Ti$_2$SnO$_6$(10$\bar{1}$1) slab [P$\bar{3}$1m] | r²SCAN+U+rVV10 | γ$_{surf}$ 1.20 J/m²